Simulation summary

- a free-standing (100) film of 6 cation layers cut from polar orthorhombic (Pca21) HfO2, polar axis c, 1×2 cell, bare, doped with 1 N for O and 1 F for O per 51 Å² cell, dopants in the second cation layer: LDA on r2SCAN+rVV10 geometries (remark: not checked against measurements; the doped film is only metastable) solution energy (taking up HF and NH3 and giving off H2O) 1.805 eV per N, change on doping in the vacuum-level step (face near the dopants minus far face) -0.38 eV
- unsupported ultrathin film of rutile-phase GeO2 (P42/mnm) consisting of 6 cation planes parallel to (110), (2×1) surface supercell, unpassivated, 2 N_O + 1 V_O per 36 Å², dopants in the subsurface (second) cation layer: LDA on r2SCAN+rVV10 geometries (remark: not checked against measurements) solution energy (taking up NH3 and giving off H2O) 2.362 eV per N, change on doping in the vacuum-level step (face near the dopants minus far face) -1.51 eV
- a free-standing (100) film of 6 cation layers cut from β (C2/m) Ga2O3, indexed on a 12.2 × 3.0 × 5.8 Å cell, 2×1 cell, bare, doped with 2 N for O and 1 O vacancy per 35 Å² cell, dopants in the second cation layer: PBEsol on r2SCAN+rVV10 geometries (remark: not checked against measurements) solution energy (taking up NH3 and giving off H2O) 2.255 eV per N, change on doping in the vacuum-level step (face near the dopants minus far face) -1.11 eV
- free-standing (-111) slab of monoclinic (P21/c) ZrO2 with 6 cation layers, with 2 H2O taken up on each face, doped with 2 N for O and 1 O vacancy per 44 Å² cell, dopants in the outermost cation layer: PBEsol on r2SCAN+rVV10 geometries (remark: not checked against measurements) solution energy (taking up NH3 and giving off H2O) 1.088 eV per N